DFT results

compound; case; functional; remark; result
thermal ALD of Ru on Ru(0001) from Ru(chd)(CO)3, then NH3, then H2; doses: 10 Pa for 2 s then 100 Pa for 10 s then 100 Pa for 10 s, with 5 s purges, chd: 1,3-cyclohexadiene; a mean-field microkinetic model on r²SCAN+rVV10//rev-vdW-DF2 (worse than guessing on published processes); "this model missed its lab check; the model has no sink for the precursor's carbon, so any that stays limits growth; unlimited, CVD-like growth from an endless supply of gas, with solid C favoured"; "net Ru growth per cycle (200 °C) 190 atoms/nm²; net Ru growth per cycle (300 °C) 25000 atoms/nm²; net Ru growth per cycle (400 °C) 120000 atoms/nm²"
RuSi deposition on (110)-oriented, Ru/Si-terminated CsCl-type RuSi by thermal ALD with Ru3(CO)12 dosed before Si3H8; doses: 10 Pa for 2 s then 100 Pa for 10 s, with 5 s purges; a mean-field microkinetic model on RPBE//rev-vdW-DF2 (worse than guessing on published processes); "this model missed its lab check; growth from the precursor alone may be false; the model has no sink for the precursor's carbon, so any that stays limits growth; unlimited, CVD-like growth from an endless supply of gas, off the film's composition"; "net Ru growth per cycle (200 °C) 5500 atoms/nm²; net Si growth per cycle (200 °C) 8300 atoms/nm²; net Ru growth per cycle (300 °C) 150000 atoms/nm²; net Si growth per cycle (300 °C) 230000 atoms/nm²; net Ru growth per cycle (400 °C) 140000 atoms/nm²; net Si growth per cycle (400 °C) 210000 atoms/nm²"